First-principles data

AlIn$_{5}$N$_{6}$ (P-6m2, #187) / PBE+D3(BJ) / formation energy 0.25 eV/atom
AuAg$_{3}$In (R3m, #160), -3% biaxial strain in the (0001) plane / PBEsol / volume 17.3 Å³/atom
ZrTiN$_{2}$ (R-3m, #166) / revTPSS / density of states within about 0.2 eV of the Fermi level 0.381 states/eV per atom / mean Fermi velocity 6.998 10⁵ m/s
CuAlTi$_{2}$O$_{6}$ (R3, #146), -1.2% biaxial strain in the (0001) plane / HSEsol / calculated band gap 2.23 eV